Simulation summary

Compound; Space group; System; Functional; Remark; Strain energy per atom [meV/atom]
δ-MoN; No. 186; +1.5% uniaxial strain along [0001]; DFT-PBE; doubtful; 3.972